r2SCAN gives an Au₂SiO₃(001) slab (space group #76) a surface energy γ of 0.64 J/m2.
r²SCAN+rVV10 predicts that an Ir₄Si₃As₂Te₃(010) slab (space group #7) has a surface energy γ of 1.86 J/m2.
r2SCAN predicts that a Cs₁₁Be₃Ge₄F₁₃(022̄1) slab (space group #146) (remark: may be polar) has a surface energy γ of 0.20 J/m2.
r2SCAN gives a Mg₄Ir₇As₆(111) slab (space group #229) a surface energy γ of 1.09 J/m2.
r2SCAN predicts that the (111) surface of Fe5Ni3 (space group P4/mmm) has a surface energy γ of 2.47 J/m2.
r2SCAN gives the (01-15) surface of Ta2B2C (space group R-3m) a surface energy γ of 1.76 J/m2.
r2SCAN gives a ZrNb₆Al₅(101̄0) slab (space group #191) a surface energy γ of 2.08 J/m2.
r2SCAN predicts that a Ca₆Dy₄As₆S₃(111̄) slab (space group #12) has a surface energy γ of 0.71 J/m2.